Ti substituting for Bi (site 2 of 2) in CuBi4Te7 (P-3m1) (1 in 12) was studied in r2SCAN+D3(BJ), where its substitution energy E_sub equals -1.14 eV. Within B3LYP, the neutral Zn vacancy (V(Zn)) (site 1 of 2) in monoclinic MgZn₃Si₂O₈ (C2, monoclinic) (periodic cell with 28 atoms) is found to have a calculated width of the largest electronic gap close to EF of 4.297 eV, a calculated gap between the highest occupied and lowest unoccupied levels of 0.000 eV, a M_tot per cell of 2 Bohr magnetons and a largest single-site spin moment (m_max) of 0.302 Bohr magnetons. Within PET-OMat-S+D3(BJ) (machine-learned potential), In3GaAl2N6 (C2) is found to have a compression modulus of 154 GPa. Within PBEsol, orthorhombic Pd₆AgAl₂ (Fmmm, orthorhombic) is found to have a Debye characteristic temperature from elastic data of 308.6 K.